Computed values

ordered Hg₀.₇₅Zn₀.₂₅Se (100) surface [No. 121], 12.0-Å-thick slab | GAM (remark: doubtful: it includes the strain energy of another functional's geometry) | surface energy: 0.35 J/m2
Hf4VN4 [I4/m], (110) surface, 14.6 Å film | r²SCAN | surface energy: 2.89 J/m2
Sc₅Al₃ (110) surface [No. 123], 6.6-Å-thick slab | GGA-PBEsol | surface energy: 1.41 J/m2
Ni₂AgSn₄ (0001) surface [No. 166], 8.8-Å-thick slab | GGA-PBEsol | surface energy: 0.94 J/m2
Ta₂Ni₃ (110) surface [No. 129], 4.4-Å-thick slab | HSE (remark: doubtful: it includes the strain energy of another functional's geometry) | surface energy: 2.33 J/m2
LaScGa2 [Fm-3m], (110) surface, 12.5 Å film | HSE (remark: doubtful: it includes the strain energy of another functional's geometry) | surface energy: 1.00 J/m2
Cu₅Ge (100) surface [No. 12], 11.4-Å-thick slab | HSE (remark: doubtful: it includes the strain energy of another functional's geometry) | surface energy: 1.33 J/m2
BaSrGe3 [Cmcm], (001) surface, 8.4 Å film | GGA-PBEsol | surface energy: 0.59 J/m2
Ta2Pt [I4/mmm], (101) surface, 13.7 Å film | TM (remark: doubtful: it includes the strain energy of another functional's geometry) | surface energy: 3.07 J/m2
BaAs₂Te₂Se₆ (110) surface [No. 2], 13.0-Å-thick slab | GGA-PBEsol | surface energy: 0.17 J/m2
CaYAuSn (110) surface [No. 216], 7.8-Å-thick slab | GGA-PBEsol | surface energy: 0.79 J/m2
Sr₄Sb₂N (100) surface [No. 139], 10.0-Å-thick slab | GGA-PBEsol | surface energy: 0.67 J/m2